transition-state theory on ωB97M-V//r²SCAN+rVV10 run on methylated amorphous SiO₂ with 2.8 × 10¹⁴ Si-CH₃/cm² and 1.4 × 10¹⁴ OH/cm² (SiOCH model), reaction O-H* + SiH2(NEt2)2 → O-SiH2(NEt2)* + HNEt2 (SiH2(NEt2)2 = bis(diethylamino)silane), A = 1.45 nm², P = 10 Pa (remark: r2SCAN+rVV10 missed its lab check on sticking probabilities; a higher saddle may lie on the way; one patch of a glass that a learned potential made; the slab may have a lower form) finished: activation energy of the reaction from the adsorbed state, from the local Arrhenius slope at 250 °C = 0.46 eV, base-10 logarithm of the unimolecular rate constant from the adsorbed state in s⁻¹ at 250 °C = 7.6, log10 of the backward rate constant (s⁻¹) at 250 °C = 6.8, lg of the reactive collision probability at the surface at 250 °C = -2.6
transition-state theory on HSE06-D3(BJ)//r²SCAN+rVV10 run on non-crystalline Al₂O₃ with 7.2 surface OH groups per square nanometer, reaction [C4H12NSi]* + Mo(PhEt)2 → [C4H12NSi]Mo(PhEt)* + PhEt (Mo(PhEt)2 = bis(ethylbenzene)molybdenum) at a full inhibitor layer of bis(dimethylamino)dimethylsilane (bound by SiMe2(NMe2)2 + H* → SiC4H12N* + C2H7N; 1.8 per nm²), A = 1.11 nm², P = 10 Pa (remark: not checked against measurements; crowded by its periodic images; from a constrained structure, not a true saddle; one patch of a glass that a learned potential made; the slab has a lower form; with estimated vibrations) finished: activation energy of the reaction from the adsorbed state, from the local Arrhenius slope at 250 °C = 2.26 eV, base-10 logarithm of the unimolecular rate constant from the adsorbed state in s⁻¹ at 250 °C = -9.5
transition-state theory on ωB97M-V//r²SCAN+rVV10 run on amorphous Si3N4 with 4.3 NH2 and 4.3 NH per nm², reaction PH2(tBu) → C4H10P* + H* (by P-H scission, with the H going to the surface's N, opening one of the surface's Si-N bonds; PH2(tBu) = (tert-butyl)phosphine), 1.16 nm² cell, gas at 10 Pa (remark: r2SCAN+rVV10 missed its lab check on sticking probabilities; its edge-sharing tetrahedra may be unusually reactive; one patch of a glass that a learned potential made; the slab has a lower form) finished: activation energy of the reaction from the adsorbed state, from the local Arrhenius slope at 250 °C = 1.95 eV, base-10 logarithm of the unimolecular rate constant from the adsorbed state in s⁻¹ at 250 °C = -7.4, log10 of the backward rate constant (s⁻¹) at 250 °C = 3.5, log10(r_fwd / s⁻¹) per site at 250 °C, reverse reaction neglected = -14.8
transition-state theory on optB88-vdW//r²SCAN+rVV10 run on clean (0001) surface of ruthenium, reaction C2H3O2* + H2 → AcOH + H* at a full inhibitor layer of acetic acid (bound by AcOH → C2H3O2* + ½ H2; 7.6 per nm²), A = 1.57 nm², P = 10 Pa (remark: r2SCAN+rVV10 missed its lab check on layers' densities and losses; includes a rearrangement of the surface) finished: activation energy of the reaction from the adsorbed state, from the local Arrhenius slope at 250 °C = 1.42 eV, base-10 logarithm of the unimolecular rate constant from the adsorbed state in s⁻¹ at 250 °C = -0.9